{"formula": "WSSe bilayer sliding from AbA BcB to AbA CaC stacking, lower layer S-W-Se and upper layer Se-W-S from the bottom", "case": "at 2 GPa vertical pressure, sites listed from the bottom up, capitals for anions", "xc": "LDA", "remark": "not checked against measurements", "2D elastic stiffness constant C11 of the monolayer [N/m]": 145.8, "2D elastic stiffness constant C12 of the monolayer [N/m]": 27.4}